Computed values

Crystal, Space group, Case, Method, Remark, Result
Pb3SnSSe3, R3m, -, HSE06, -, calculated max. energy gap near E_F 0.547 eV; calculated energy separation between the highest filled and lowest empty states 0.547 eV
Ti2NbGe6, -, "(001) film, about 14 Å thick ({0001} on the underlying hexagonal axes), with Mo for the outermost Ti", r²SCAN, -, vacuum work function 4.54 eV
D019 Ti3In, P63/mmc, "Sn substituting for In, 1 in 6", MS-B86bl, -, density of states N(E) averaged over approximately E_F ± 0.4 eV 1.121 states/eV per atom
Pt3Ni7, C2/m, -, PBEsol, -, volume 11.9 Å^3/atom
Na2HSI, P-1, "Bi(S), substituted fraction x = 1/6", HSE06, -, calculated max. energy gap near E_F 0.817 eV; calculated energy separation between the highest filled and lowest empty states 0.788 eV; M_tot per cell 1 μ_B
pentavanadium octasulfide (V5S8), C2/m, "Au(V) (site 1 of 3), substituted fraction x = 1/10", r²SCAN, -, density of states N(E) averaged over approximately E_F ± 0.4 eV 0.446 states/eV per atom; spin polarization around the Fermi energy 76.54 %; M_tot per cell 14.5 μ_B; highest spin moment of any atom 1.883 μ_B
AuAg6In2, C2/m, -, HSE06, -, calculated band-gap energy 0.00 eV
ordered Ga0.5Al0.5As0.25Sb0.75(010), Cm, 10.7 Å thick, HSE06, -, electron affinity (EA) 4.05 eV
KMg4Sb3, P4/mmm, "neutral K vacancy, 32-atom cell, from the pure elements", r²SCAN, -, ΔE_f 2.79 eV
MgMnBi2S4Br2(110), C2/m, 11.1 Å thick, HSE06, not the ground state, ionisation energy 6.20 eV
Ba7Sr4Ca, P-3m1, "La(Sr) (site 1 of 2), substituted fraction x = 1/16", optB88-vdW, doubtful: it includes the strain energy of another functional's geometry, substitution energy 0.75 eV
Sc2WBiO8(010), Cmmm, 3.4 Å thick, HSE06, doubtful: it includes the strain energy of another functional's geometry, E_surf 0.93 J/m2
TaNb3N4, Pmm2, "V substituting for Nb (site 2 of 3), 16.7% V", PBEsol, -, density of states N(E) averaged over approximately E_F ± 0.4 eV 0.238 states/eV per atom
Si5C, Cm, "Sb(Si) (site 5 of 10), Sb doping level: 3.33%", r²SCAN, -, density of states N(E) averaged over approximately E_F ± 0.4 eV 0.086 states/eV per atom
Al6As5Sb, P3m1, "Si(Al) (site 6 of 6), substituted fraction x = 1/24", r²SCAN, -, a-axis lattice constant 4.073 angstrom; c-axis lattice parameter 19.90 angstrom; average distance from the dopant site to its 4 nearest neighbors 2.431 angstrom; relative change in mean atomic volume -0.402 %
ordered Zr0.375Ti0.625Si, Pm, -, PET-OMat-S (machine-learned potential), -, polycrystalline shear modulus in the Voigt-Reuss-Hill approximation 88.06 GPa; E_VRH 218.6 GPa; Poisson's ratio (Voigt–Reuss–Hill average) 0.241
Ti2FeIn(110), P4/mmm, 8.2 Å thick, LDA, -, density of states N(E) averaged over approximately E_F ± 0.2 eV 0.993 states/eV per atom
LuPd3Au, Cm, -, r²SCAN, -, "calculated density 13.49 g cm⁻³; average nearest-neighbor distance ⟨d_NN⟩ 2.816 angstrom; a-axis lattice constant 9.025 angstrom; lattice parameter b 4.103 angstrom; c-axis lattice parameter 6.391 angstrom; ∠(a, c) of the conventional cell 134.1 °"
VSn2S6, R-3, "2D sheet, 2 layers thick", rVV10, "doubtful: the cells may differ in a second way, such as a distortion that only some of them made, so their differences needn't come from the stated change", cleaving energy 0.26 J/m2
ErSF, P4/nmm, -, PBEsol+U, not the ground state, magnetization M 0.97 μ_B/atom
CaCu2Au2Al8, C2/m, -, r²SCAN, -, average distance between Cu and its 10 nearest neighbours 2.653 angstrom; average distance between Au and its 10 nearest neighbours 2.691 angstrom
Cu2NiO3, Pmmn, "(010) surface, 18.7 Å film", r²SCAN, not the ground state; doubtful, vacuum work function 4.78 eV
ErNi4Cd, F-43m, -, mBEEF, -, density of states N(E) averaged over approximately E_F ± 0.4 eV 0.968 states/eV per atom; spin polarization around the Fermi energy -48.61 %; highest spin moment of any atom 2.602 μ_B
La2Sc2Sb2P, I4/mmm, -, PBEsol, -, stiffness matrix element C33 158.8 GPa; stiffness matrix element C44 19.14 GPa; Poisson's ratio (Voigt–Reuss–Hill average) 0.269; polycrystalline longitudinal elastic wave velocity v_l 4.564 km/s; polycrystalline transverse sound velocity 2.567 km/s; Debye temperature from elastic wave velocities 283.9 K